DFT results

Calculations on HfZr₂S₆ [P3̄1m] with rev-vdW-DF2 yield a mean atomic volume of 22.2 Å³ per atom.
Calculations on LaMgPO [R-3m] with MACE-MPA-0 (machine-learned potential) yield a mean atomic volume of 19.6 Å³ per atom.
Calculations on Ti₃Si₄C₇ [R3m] (under 4.5 GPa) with r2SCAN yield a calculated minimum direct band gap of 1.441 eV.
Calculations on sulfur [P3₂21] ((112̄0) in-plane biaxial strain of +3%) with TASK yield a harmonic mean of the directional hole effective masses of 1.512 m0.
With PBEsol, we obtain for Pt4Mn3Fe [I4/mmm] (on the lattice of Ni4Mn3Fe) a mean nearest-neighbour (NN) spacing of 2.487 Å and a ⟨d⟩ from the Pt site to its 12 NNs of 2.545 Å.
Calculations on MgHg5Se6 [R3] with MACE-MPA-0 (machine-learned potential) yield an E_form of -0.38 eV atom⁻¹.
With r2SCAN, we obtain for Co₄Pd₅PtNi₂ [P1] (P1 chemical order, 40% hetero-pairs) a magnetization M of 0.96 μ_B/atom.
Calculations on TiCoSi [F4̄3m] with LDA yield a mean atomic volume of 13.6 Å³ per atom.
With r2SCAN, we obtain for AsTe [Fm3̄m] a mean atomic volume of 25.7 Å³ per atom.
With WC, we obtain for NbFe4Rh [F-43m] (spins parallel) a magnetization M of 1.25 μ_B/atom.
Calculations on MnFeRhGe [F4̄3m] ((111) biaxial strain, ε_∥ = -2.4%, ε_⊥ = 0) with PBEsol yield an orbital magnetic moment μ_L of the most magnetic species of 0.026 Bohr magnetons, a strain-induced change in total energy of 26.14 meV atom⁻¹ and a mean in-plane stress (negative in compression) of -14.93 GPa.
Calculations on Ir3Rh3Pt2Al8 [Fmm2] (Fmm2 order with 43% unlike pairs) with rev-vdW-DF2 (remark: doubtful: it includes the strain energy of another functional's geometry) yield an E_form of -0.94 eV atom⁻¹.
With mBJ, we obtain for Sc₂Sn₂O₇ [Fd3̄m] a calculated electronic band gap of 4.42 eV.
With LDA, we obtain for ordered cubic perovskite lead indium niobate (remark: doubtful) a harmonic mean of the directional hole effective masses of 1.590 m0.
Calculations on ZrCu₃S₄ [P4̄3m] (cell parameters taken from ZrAg₃S₄) with PBEsol yield a Hill-averaged Poisson ratio of 0.251.
Calculations on In₅GaP₆ [P3m1] with WC yield a harmonic mean of the directional hole effective masses of 0.131 m0.